Simulation summary

Ru2ZrAl in P4/mmm by DFT-r2SCAN => reflectance (450 nm) 52 %, reflectance (550 nm) 46 %, reflectance (633 nm) 46 %, reflectance (650 nm) 45 %
TlMo6S8 in R-3 by DFT-r2SCAN => reflectance (450 nm) 39 %, reflectance (550 nm) 41 %, reflectance (633 nm) 41 %, reflectance (650 nm) 40 %
CuSi₂V in P4/nmm by DFT-r2SCAN => reflectance (450 nm) 51 %, reflectance (550 nm) 53 %, reflectance (633 nm) 55 %, reflectance (650 nm) 55 %
CoIr2 in P-3m1 by DFT-r2SCAN => reflectance (450 nm) 69 %, reflectance (550 nm) 72 %, reflectance (633 nm) 78 %, reflectance (650 nm) 79 %
AlInSc₂ in Pmmm by DFT-r2SCAN => reflectance (450 nm) 48 %, reflectance (550 nm) 48 %, reflectance (633 nm) 50 %, reflectance (650 nm) 50 %
HfMoSb₄ in Cm by DFT-r2SCAN => reflectance (450 nm) 51 %, reflectance (550 nm) 51 %, reflectance (633 nm) 53 %, reflectance (650 nm) 53 %
MgAg2Ga2 in C2/m by DFT-r2SCAN => reflectance (450 nm) 74 %, reflectance (550 nm) 77 %, reflectance (633 nm) 76 %, reflectance (650 nm) 76 %
ClHgIn in I4/mmm by r2SCAN+rVV10 => reflectance (450 nm) 50 %, reflectance (550 nm) 42 %, reflectance (633 nm) 36 %, reflectance (650 nm) 36 %